We ran DFT (PBEsol) on Pb3SeTe2 [P-3m1] and found that its density is 8.355 g/cm³, its mean distance to the nearest neighbour is 3.141 Å, its lattice constant a is 4.475 Å, its lattice constant c is 10.96 Å and its mean distance from the Pb site to its first shell of neighbours is 3.155 Å.
We ran OFR2 on tetragonal ZnGa2SiAs4 [I-42m, No. 121] (ε_biax = +2% in the (100) plane) and found that its energy relative to the unstrained cell is 6.205 meV/atom and its mean in-plane stress, positive in tension is 2.340 GPa.
When tetragonal Y2PtIn [P4/mmm, No. 123] is calculated with BLYP, the density of states within about 0.2 eV of the Fermi level is 0.637 states/eV per atom.
We ran DFT (PBEsol) on cubic HfPt3B [Pm-3m, No. 221] (at the lattice parameters of HfRh3B) and found that its lowest optical phonon at the zone centre (negative if imaginary) is -124.1 cm⁻¹.
When 9R-BaRuO3 [R-3m] is calculated with DFT-LDA, the density of states within about 0.4 eV of the Fermi level is 0.578 states/eV per atom.
When trigonal ordered Na0.5Li0.5BeSb [P-3m1, No. 164] (+2.4% [11-20] uniaxial strain) is calculated with AM05, the volume is 19.8 Å³/atom.
When monoclinic InHgBi2P2 [Pm, No. 6] is calculated with hybrid DFT (HSE06), the formation energy is 0.14 eV/atom.
We ran DFT (r2SCAN) on tetragonal Ba2Ca2As2O [I4/mmm, No. 139] and found that its formation energy is -1.97 eV/atom.
When Mg2Cd2HgTe5 [R3m] is calculated with PET-OMAD-S (machine-learned potential) (remark: without LO-TO splitting), the highest zone-center phonon is 263 cm-1.
When La3As2Te [Immm] is calculated with DFT (r2SCAN), the formation energy is -1.88 eV/atom.
We ran DFT (PBEsol) on tetragonal RuPtCoNi5 [P4/mmm, No. 123] and found that its magnetic moment is 0.48 μB/atom.
We ran DFT (PBEsol) on trigonal La3GeTe2 [P-3m1, No. 164] and found that its bulk modulus is 59 GPa.
We ran BEEF-vdW on hexagonal Zr3CoNi2Si3 [P-62m, No. 189] and found that its volume is 14.9 Å³/atom.
We ran hybrid DFT (HSE06) on hexagonal TaNiCo [P6_3/mmc, No. 194] and found that its calculated band gap is 0.00 eV.
We ran MACE-MPA-0 (machine-learned potential) on tetragonal TaW2Ru2 [I4/mmm, No. 139] and found that its volume is 15.4 Å³/atom.
We ran PET-MAD-S 1.6 (machine-learned potential) on rhombohedral Cs2K2BeSb2 [R-3m, No. 166] and found that its lowest optical phonon at the zone centre (negative if imaginary) is 22.89 cm⁻¹, its mean lattice thermal conductivity at 300 K is 0.580 W/(m K), its lattice thermal conductivity across the c axis at 300 K is 0.626 W/(m K), its lattice thermal conductivity along the c axis at 300 K is 0.488 W/(m K) and its mean lattice thermal conductivity at 300 K with a single isotope of each element is 0.581 W/(m K).